| Crystal | Symmetry | System | Functional | Remark | Result |
|---|---|---|---|---|---|
| solute F at the Σ11 (113) [11̄0] symmetric tilt boundary of a bcc Mo bicrystal | - | interstitial dopant, areal concentration 1.01×10¹⁸ m⁻² | DFT (r2SCAN) | - | shortest F-Mo distance 2.16 Å; Bader charge of the F solute -0.82 e; expansion normal to the boundary, relative to the clean one 0.06 Å |
| Si2N2O | Cmc21 | Al on Si's site next to a vacancy of N, charge +1, spin 1/2, about C1 symmetry, nucleus: Al with 1 O at 1.67 Å and 2 N at 1.78 Å, part of the defect, 3.67 Å from the atom with the most spin | hybrid DFT (HSE06) | this charge is never the stable one; not fully relaxed | quadrupole coupling eQVzz/h of ²⁷Al 30.6 MHz; field-gradient asymmetry η 0.05; net spin on the atom (in its Voronoi cell) 0.016 electrons; net d spin on the atom (in its PAW sphere) 0.001 electrons |
| clean Ru(0001) | - | HfCl4 adsorbed on a full inhibitor layer of methanesulfonic acid (bound by MeSO3H → CH3SO3* + ½ H2; 5.7 per nm²), supercell area of 1.57 nm² | r2SCAN+rVV10 | - | shortest distance from the molecule's Hf to an inhibitor's O 2.03 Å; height of the precursor's Hf above the undisturbed layer's top heavy atom 2.3 Å; net Bader charge of the adsorbed molecule -0.17 e |
| Te-doped rutile TiO₂ (3 Te replacing Ti in 8 formula units) | - | single quasi-random cell, stress σ = 0, SG C2, a ≤ b (ideal rutile axes) | DFT (PBEsol) | not checked against measurements; the cell is polar, so this may be a frozen ferroelectric's response; undoped rutile TiO2 comes out much too soft; includes local shifts around the defects | ionic polarization from formal charges 26.9 μC/cm² |
| gaseous ReH3 | - | name: rhenium trihydride | B2GP-PLYP-D3(BJ)//ωB97X-D3(BJ) | a ground state's spin is unsure | electronic energy of the triplet relative to the quintet 0.10 eV |
| aqueous [Zr(O₂)(OH)₃(H₂O)]⁻ ion | - | roughly trigonal prismatic, singlet, ligand bound by 2 O; ligand, in any protonation state: peroxide | ωB97M-V/SMD//B3LYP-D4 with no outer waters | - | HOMO energy -8.745 eV; LUMO energy (may be a diffuse state) 0.759 eV; continuum solvation energy -343.0 kJ/mol; dipole moment (about the center of mass) 6.67 D |
| isolated Sc⁰–W⁰ atom pair | - | lowest-energy state found, with respect to the isolated atoms | scalar-relativistic r2SCAN | not checked against measurements | interaction energy (0.3 Å apart) 8779.8 eV; interaction energy (0.35 Å apart) 5858.0 eV; interaction energy (0.4 Å apart) 4010.1 eV; interaction energy (0.45 Å apart) 2800.2 eV; interaction energy (0.5 Å apart) 2004.9 eV; interaction energy (0.6 Å apart) 1098.6 eV |
| zinc-blende SiGe | F-43m | B on Ge's site next to interstitial H, an ordered alloy, charge -1, spin 1/2, about C3v symmetry, nucleus: Si with 1 B at 2.05 Å and 3 Ge at 2.40 to 2.44 Å, 4.05 Å from the atom with the most spin, mean of 3 alike | hybrid DFT (HSE06) | this charge is never the stable one; probably depends on the cell's size; the isotropic part lacks core polarization | principal ²⁹Si hyperfine value (smallest in size) 7.40 MHz; principal ²⁹Si hyperfine value (middle in size) 9.00 MHz; principal ²⁹Si hyperfine value (largest in size) 9.31 MHz |
| one F atom replacing one O atom in amorphous In-Ga-Zn oxide (In:Ga:Zn atomic ratio 1:4:1) | - | Fermi level at the conduction-band minimum, relative to ½F₂ and ½O₂ | hybrid DFT (HSE06) | a learned potential made the glass; not checked against measurements; some of its traps are shallow in r2SCAN, and may ionise in a larger cell | standard deviation over sites of the formation energy (charge -1) 0.29 eV |
| bare monoclinic-phase HfO₂ (1̄11) substrate | - | Si atom (bonded to 3 C and Cl) of intact adsorbed SiMe3Cl, θ = 0.76 nm⁻² | HSE06 ΔSCF on r2SCAN+rVV10 geometries | its lab check passed, but had no case like this; at best metastable, as a reacted form is lower | core-level Si 2p3/2 binding energy (from the vacuum level of the adsorbate-free surface, calibrated to one measured line) 106.91 eV |
| Σ27 (115)[1-10] symmetric tilt grain boundary in L12 Al3Sc | - | - | DFT (r2SCAN) | not checked against measurements | grain boundary energy 0.957 J/m²; excess volume per area 0.37 Å |
| amorphous ternary oxide containing indium and zinc in a mole ratio of 2 to 1 | - | In atom (bonded to 6 O at 2.07 to 2.27 Å), pristine structure from quench run 2 | r2SCAN with semicore states | such values missed their lab check, which had only other elements; a learned potential made the glass | quadrupole coupling C_Q of ¹¹⁵In -184 MHz |
| ZnGaInO₄ | P2/m | In vacancy, ordered-cation cell, In site, coordination number 6 (O), d_avg = 2.19 Å, M = 1 μB (q = -2), M = 0 μB (q = -3) | DD-r2SCAN | from an extrapolated curve; such barriers missed their lab check, and real ones can be far lower | classical capture barrier from the configuration-coordinate curves (hole capture at charge -3) 0.26 eV |
| dissociative electron ionisation of an isolated HOI molecule giving neutral IO, H⁺ and 2 outgoing electrons | - | - | CCSD(T)//ωB97X-D3(BJ) | not checked against measurements | thermochemical threshold energy at 0 K 17.73 eV |
| Ru(EtCp)2 adsorbed on bare cubic TaN(100), distorted | - | molecular adsorption, coverage 0.65 nm⁻² | vdW-DF2 | the same calculation in r2SCAN+rVV10 missed its lab check; the thin slab distorts; the surface is metastable, as it has a lower form | adsorption energy (negative if bound) -0.74 eV |
| electron-impact dissociative attachment of RuHCl₂ gas forming RuHCl and Cl⁻ | - | - | CCSD(T)//ωB97X-D3(BJ) | not checked against measurements; a ground state's spin is unsure | thermochemical threshold energy at 0 K 0.29 eV |